DFT results

With DFT-HSE06, we obtain for SrLa2ZrO6 (R3) a heat of formation of -3.4 eV atom⁻¹.
Calculations on Sn4Ge6SiC (Cm) with DFT-r2SCAN yield a heat of formation of 0.3 eV atom⁻¹.
With DFT-PBEsol, we obtain for La7YGe3Se5 (R3m) a heat of formation of -1.6 eV atom⁻¹.
With DFT (LDA), we obtain for CdHg4ZnS6 (Cm) (remark: doubtful: it includes the strain energy of another functional's geometry) a heat of formation of -0.4 eV atom⁻¹.
Calculations on YScRhPt (P4mm) with r²SCAN+SOC yield a heat of formation of -1.1 eV atom⁻¹.
With DFT-PBEsol, we obtain for Hf3Ta3ZrV2 (R3) a heat of formation of 0.1 eV atom⁻¹.
With r²SCAN+D3(BJ)-ATM, we obtain for Ta2Nb2W5 (Immm) a heat of formation of -0.1 eV atom⁻¹.
With DFT-HSE06, we obtain for RuZn4 (I4/m) (remark: doubtful: it includes the strain energy of another functional's geometry) a heat of formation of -0.1 eV atom⁻¹.
With DFT-HSE06, we obtain for Sr8S2Te5Se (Immm) a heat of formation of -2.0 eV atom⁻¹.
Calculations on FeCo4Pt5 (Pmmm) with DFT-HSE06 (remark: doubtful: it includes the strain energy of another functional's geometry) yield a heat of formation of -0.5 eV atom⁻¹.
With DFT (LDA), we obtain for Fe2Al3Si (Fd-3m) (remark: doubtful: it includes the strain energy of another functional's geometry) a heat of formation of -0.5 eV atom⁻¹.
With rev-vdW-DF2, we obtain for SrPtCuAl5 (Imm2) (remark: doubtful: it includes the strain energy of another functional's geometry) a heat of formation of -0.6 eV atom⁻¹.
Calculations on Ga2S2Te (Cc) with DFT-r2SCAN yield a heat of formation of -0.7 eV atom⁻¹.
With MS-B86bl, we obtain for TaPtSe5 (Cmcm) (remark: doubtful: it includes the strain energy of another functional's geometry) a heat of formation of -0.5 eV atom⁻¹.
With MACE-MPA-0 (machine-learned potential), we obtain for Zn2SiO4 (R-3) a heat of formation of -2.2 eV atom⁻¹. In the lab, it shows a formation enthalpy of -1636.7 kJ/mol, or -2.4233 eV/atom (298 K).
With MACE-MPA-0 (machine-learned potential), we obtain for LiLuS2 (I41/amd) a heat of formation of -1.9 eV atom⁻¹.
With DFT-HSE06, we obtain for PbZrO3 (R3c) a heat of formation of -2.6 eV atom⁻¹.
Calculations on BeZnSiGeAs4 (I-4) with DFT-PBEsol yield a heat of formation of -0.2 eV atom⁻¹.
With PET-OMat-S (machine-learned potential), we obtain for Cr4SnS8 (F-43m) a heat of formation of -0.6 eV atom⁻¹.
With DFT-r2SCAN, we obtain for half-Heusler TiRhSb a heat of formation of -0.9 eV atom⁻¹.
Calculations on LaNiO6I (P312) with r²SCAN+rVV10 (remark: doubtful: it includes the strain energy of another functional's geometry) yield a heat of formation of -1.7 eV atom⁻¹.
Calculations on CsLiSeO4 (F-43m) with DFT-HSE06 yield a heat of formation of -1.5 eV atom⁻¹.
With DFT-HSE06, we obtain for Pt5Ag6 (C2/m) (remark: doubtful: it includes the strain energy of another functional's geometry) a heat of formation of 0.0 eV atom⁻¹.
Calculations on Na2TeF6 (P312) with DFT-r2SCAN yield a heat of formation of -2.6 eV atom⁻¹.
Calculations on Al2MnWO8 (Cmmm) with DFT-PBEsol yield a heat of formation of -2.4 eV atom⁻¹.
Calculations on Ni2SeTe2 (P-1) with SevenNet-0 (machine-learned potential) yield a heat of formation of -0.2 eV atom⁻¹.
With TPSS, we obtain for Sr2Ag2ZrS5 (C2/m) (remark: doubtful: it includes the strain energy of another functional's geometry) a heat of formation of -1.4 eV atom⁻¹.
Calculations on CaZrO3 (R3c) with DFT-HSE06 (remark: doubtful: it includes the strain energy of another functional's geometry) yield a heat of formation of -3.5 eV atom⁻¹. When CaZrO3 (Pnma) is measured, the formation enthalpy is -1766.9 kJ/mol (298 K).
With SOGGA, we obtain for SrSbS2I (P21/m) (remark: doubtful: it includes the strain energy of another functional's geometry) a heat of formation of -1.1 eV atom⁻¹.
Calculations on MoVS3Se (Pm) with BEEF-vdW (remark: doubtful: it includes the strain energy of another functional's geometry) yield a heat of formation of -0.8 eV atom⁻¹.
Calculations on InGa2Al2P5 (Cm) with MS0 (remark: doubtful: it includes the strain energy of another functional's geometry) yield a heat of formation of -0.5 eV atom⁻¹.
With SevenNet-l3i5 (machine-learned potential), we obtain for CsKTi2O12I2 (C2) a heat of formation of -1.6 eV atom⁻¹.